{"compound": "silicon nitride wet-etch step in which H2O cleaves the Si-N bond of the model cluster Si(NH₂)₃-NH₂ in aqueous solution", "system": "1 M etchant, no further explicit water, associative pathway, an alternative to the lowest one found", "method": "ωB97M-V/SMD//B3LYP-D4", "remark": "this method missed its lab check; ωB97M-V's Si-N barriers are far below those from measured etch rates", "ΔG‡ at 25 °C (maximum rise in G from the reactants or any prior minimum) [kJ mol⁻¹]": 97.6}
{"compound": "the aqueous cleavage of the In-O bond of In(OH)2(H2O)-OIn(OH)2(H2O) (a cluster model of In2O3) by NH2OH (by its O)", "system": "3 further explicit waters, etchant at 1 mol/L, an alternative to the lowest path found, a path on which the metal first binds the new group", "method": "r2SCAN-D4/SMD//B3LYP-D4", "remark": "this method missed its lab check; the metal has fewer neighbors than in many solids, so may react far more easily than its film; the metal may hold too few waters; ωB97M-V's barriers on metals are below measured ones; forms with a further bridge, which can be much lower, were left out", "ΔG‡ at 25 °C (maximum rise in G from the reactants or any prior minimum) [kJ mol⁻¹]": 42.9}
{"compound": "aqueous Ge-O scission with HCl as the etching species (Ge(OGeH₃)₂(OH)-OGeH₃ cluster for GeO₂)", "system": "1 M pre-complexed etchant, +3 explicit H2O, associative route", "method": "ωB97M-V/SMD//B3LYP-D4", "remark": "this method missed its lab check", "ΔG‡ at 25 °C (maximum rise in G from the reactants or any prior minimum) [kJ mol⁻¹]": 23.2, "log₁₀(k_TST/s⁻¹) per bond (25 °C, [preassociated etchant] = 1 M)": 8.7}
{"compound": "Al-P bond breaking by OH⁻(aq) in AlP modeled as an AlCl₂(H₂O)-PH₂ cluster", "system": "hydrolytic pathway, 1 M etchant, 3 added explicit waters", "method": "DLPNO-CCSD(T)/CBS//B3LYP-D4 plus ωB97M-V/SMD solvation", "remark": "this method missed its lab check; a lower path may exist; the metal has fewer neighbors than in many solids, so may react far more easily than its film; the metal may hold too few waters; ωB97M-V's barriers on metals are below measured ones", "ΔG‡ at 25 °C (maximum rise in G from the reactants or any prior minimum) [kJ mol⁻¹]": 51.5, "log10 of the Eyring rate constant per bond (s⁻¹) at 25 °C and 1 M etchant": 3.8}
{"compound": "F⁻ attack on Si(OH)₃-OH with Si–O bond breaking in aqueous medium", "system": "2 added explicit waters, c(etchant) = 1 mol/L, along the associative path", "method": "r2SCAN-D4/SMD//B3LYP-D4", "remark": "this method missed its lab check", "ΔG‡ at 25 °C (maximum rise in G from the reactants or any prior minimum) [kJ mol⁻¹]": 61.5, "log10 of the Eyring rate constant per bond (s⁻¹) at 25 °C and 1 M etchant": 2.0}
{"compound": "aqueous-phase scission of the aluminum–oxygen bond in Al(OH)₂(H₂O)-OAl(OH)₂(H₂O) (a molecular model for Al₂O₃) by H₂O₂ (whose oxygen–oxygen bond stays intact)", "system": "pathway with the entering group first bound to the metal, at 1 M etchant with 3 more explicit waters", "method": "DLPNO-CCSD(T)/CBS//B3LYP-D4 plus ωB97M-V/SMD solvation", "remark": "this method missed its lab check; the metal has fewer neighbors than in many solids, so may react far more easily than its film; the metal may hold too few waters; ωB97M-V's barriers on metals are below measured ones; forms with a further bridge, which can be much lower, were left out", "ΔG‡ at 25 °C (maximum rise in G from the reactants or any prior minimum) [kJ mol⁻¹]": 56.1, "log10 of the Eyring rate constant per bond (s⁻¹) at 25 °C and 1 M etchant": 3.0}
{"compound": "aqueous In-Sb scission with HBr as the etching species (In(OH)₂(H₂O)-SbH₂ cluster for InSb)", "system": "3 additional explicit water molecules, 1 M preassociated etchant, incoming ligand binds to the metal first", "method": "LC-ωPBE-D3(BJ)/SMD//B3LYP-D4", "remark": "this method missed its lab check; the metal has fewer neighbors than in many solids, so may react far more easily than its film; the metal may hold too few waters; ωB97M-V's barriers on metals are below measured ones", "ΔG‡ at 25 °C (maximum rise in G from the reactants or any prior minimum) [kJ mol⁻¹]": 117.1, "log₁₀(k_TST/s⁻¹) per bond (25 °C, [preassociated etchant] = 1 M)": -7.7}
{"compound": "the aqueous cleavage of the Si-O bond of Si(CH3)2(OH)-OSiH3 (a cluster model of a low-k organosilicate) by F⁻ with NH4⁺", "system": "3 further explicit waters, etchant at 1 mol/L, its parts already together, associative path", "method": "ωB97M-V/C-PCM//B3LYP-D4", "remark": "this method missed its lab check", "ΔG‡ at 25 °C (maximum rise in G from the reactants or any prior minimum) [kJ mol⁻¹]": 71.3, "log₁₀(k_TST/s⁻¹) per bond (25 °C, [preassociated etchant] = 1 M)": 0.3}
{"compound": "the aqueous cleavage of the Si-H bond of Si(SiH3)3-H (a cluster model of silicon) by OH⁻", "system": "6 further explicit waters, etchant at 1 mol/L, an alternative to the lowest path found, associative path", "method": "ωB97M-V/SMD//B3LYP-D4", "remark": "this method missed its lab check", "ΔG‡ at 25 °C (maximum rise in G from the reactants or any prior minimum) [kJ mol⁻¹]": 81.4}
{"compound": "HF-assisted oxidation of Si(OSiH₃)(SiH₃)₂-H at its Si-H bond by H₂O₂ in aqueous solution (Si native oxide cluster model)", "system": "1 mol dm⁻³ preassociated etchant, 3 further water molecules treated explicitly, oxidation in more than one elementary step", "method": "r2SCAN-D4/SMD//B3LYP-D4", "remark": "this method missed its lab check", "ΔG‡ at 25 °C (maximum rise in G from the reactants or any prior minimum) [kJ mol⁻¹]": 69.1, "log₁₀(k_TST/s⁻¹) per bond (25 °C, [preassociated etchant] = 1 M)": 0.7}
{"compound": "wet-etch step in which aqueous F⁻ breaks the Ga-O bond of the Ga₂O₃ cluster model GaF₂(H₂O)-OGa(OH)₂(H₂O)", "system": "pathway with the entering group first bound to the metal, at 1 M etchant with 3 more explicit waters", "method": "LC-ωPBE-D3(BJ)/SMD//B3LYP-D4", "remark": "this method missed its lab check; the metal has fewer neighbors than in many solids, so may react far more easily than its film; the metal may hold too few waters; ωB97M-V's barriers on metals are below measured ones; forms with a further bridge, which can be much lower, were left out", "ΔG‡ at 25 °C (maximum rise in G from the reactants or any prior minimum) [kJ mol⁻¹]": 35.4, "log10 of the Eyring rate constant per bond (s⁻¹) at 25 °C and 1 M etchant": 6.6}
{"compound": "the aqueous cleavage of the Si-N bond of Si(NH2)2(OH)-NH2 (a cluster model of silicon nitride) by HF with H3O⁺", "system": "3 further explicit waters, etchant at 1 mol/L, its parts already together, an alternative to the lowest path found, associative path", "method": "ωB97M-V/SMD//B3LYP-D4", "remark": "this method missed its lab check; ωB97M-V's Si-N barriers are far below those from measured etch rates", "ΔG‡ at 25 °C (maximum rise in G from the reactants or any prior minimum) [kJ mol⁻¹]": 39.2}
{"compound": "Si-O bond breaking by OH⁻(aq) in SiO₂ modeled as a SiF₃-OSi(OH)₃ cluster", "system": "1 extra explicit H2O, etchant concentration 1 mol/L, stepwise via adduct", "method": "ωB97M-V/C-PCM//B3LYP-D4", "remark": "this method missed its lab check; with so few waters the barrier may be far off", "ΔG‡ at 25 °C (maximum rise in G from the reactants or any prior minimum) [kJ mol⁻¹]": 88.9, "log10 of the Eyring rate constant per bond (s⁻¹) at 25 °C and 1 M etchant": -2.8}
{"compound": "HF/HCl-induced Si–O scission in Si(OSiH₃)₂(OH)-OH (a cluster mimicking SiO₂) in aqueous medium", "system": "extra explicit H2O: 3, etchant: 1 mol/L, preassociated, mechanism: associative, path: alternative to lowest found", "method": "PBE0-D3(BJ)/SMD//B3LYP-D4", "remark": "this method missed its lab check", "ΔG‡ at 25 °C (maximum rise in G from the reactants or any prior minimum) [kJ mol⁻¹]": 66.8}
{"compound": "oxidation of the Ge-Ge bond of cluster-model germanium, Ge(OH)₃-GeH₃, by peracetic acid (PAA) with added HF in water", "system": "1 mol dm⁻³ preassociated etchant, 3 further water molecules treated explicitly, oxidation in more than one elementary step", "method": "ωB97M-V/SMD//B3LYP-D4", "remark": "this method missed its lab check; ωB97M-V's barriers for Ge and SiGe are far above those from measured etch rates", "ΔG‡ at 25 °C (maximum rise in G from the reactants or any prior minimum) [kJ mol⁻¹]": 95.6, "log₁₀(k_TST/s⁻¹) per bond (25 °C, [preassociated etchant] = 1 M)": -4.0}
{"compound": "aqueous-phase oxidation of Ge(SiH₃)(OH)₂-SiH₃ (a model cluster for SiGe) with H₂O₂ at the Ge-Si bond", "system": "without extra explicit H₂O, c(etchant) = 1 mol/L, stepwise oxidation route", "method": "r2SCAN-D4/SMD//B3LYP-D4", "remark": "this method missed its lab check; ωB97M-V's barriers for Ge and SiGe are far above those from measured etch rates", "ΔG‡ at 25 °C (maximum rise in G from the reactants or any prior minimum) [kJ mol⁻¹]": 102.2, "log10 of the Eyring rate constant per bond (s⁻¹) at 25 °C and 1 M etchant": -5.1}